DFT results

HISS predicts that a neutral N antisite on the C site (next to 1 H) in a sheet of CuC3NH4I (40-atom cell) (remark: doubtful) has an electron affinity of 3.00 eV.